Within DFT-PBE, Pt2Ge (space group P63/mmc) (at 10 GPa) is found to have a DOS within ~0.2 eV of EF of 0.696 states/eV per atom.
Pb2SnTiO6 (space group R3m) was studied in WC, where its E_form equals -1.95 eV/atom.
Within PBE0@PBE, ordered Ga0.5Al0.5Sb (space group Cm) (+1.6% uniaxial strain along [001]) is found to have a calculated direct gap Eg,dir of 1.550 eV.
ordered Hg0.5Zn0.5Se (space group P3m1) (P3m1 order with 12% unlike pairs) was studied in DFT-r2SCAN, where its density equals 6.750 g/cm³, its mean distance to the closest neighbouring atom equals 2.536 angstrom, its lattice constant a equals 4.165 angstrom and its c-axis lattice parameter equals 27.77 angstrom.
In3PSb2 (space group I4/mmm) (at 2 GPa) was studied in DFT (LDA), where its volume per atom equals 24.0 Å³/atom.
Within MACE-MPA-0 (machine-learned potential), Hf4PtSi3 (space group Pm) is found to have a modulus of rigidity (Hill average) of 77.58 GPa and a Young's modulus E in the Hill approximation of 199.3 GPa.
Within LDA+U, ordered SrHf0.5Ti0.5O3 (space group Amm2) (remark: doubtful) is found to have a volume per atom of 12.6 Å³/atom.
Within DFT-PBE, a two-dimensional (2D) nanosheet of ordered Sn0.5Ge0.5Se (+0.8% uniaxial strain in its plane, at right angles to a shortest lattice vector) (remark: doubtful: the k-points may have missed a band edge, or a crossing of bands) is found to have a valence band maximum below the vacuum level of 4.39 eV.
Within PBE0@PBE, willemite-II Si3N4 (+2% uniaxial strain along [001], other dimensions held) is found to have a calculated band gap of 6.08 eV. As measured, unstrained Si3N4 (amorphous) has a band gap of 5.0 eV (approximate value).
zinc-blende BN (-1% biaxial strain in the (001) plane) was studied in CHGNet 0.3.0 (machine-learned potential), where its strain energy per atom equals 1.703 meV atom⁻¹ and its average of the two in-plane principal stresses (tension taken as positive) equals -4.875 GPa.
Within RPBE+D3, MgLiBi (space group P4/nmm) is found to have a DOS within ~0.2 eV of EF of 0.217 states/eV per atom.
CsCl-type LaHg (space group Pm-3m) was studied in DFT-PBEsol (remark: without LO-TO splitting), where its highest-frequency Γ mode without LO–TO splitting equals 79 cm^-1.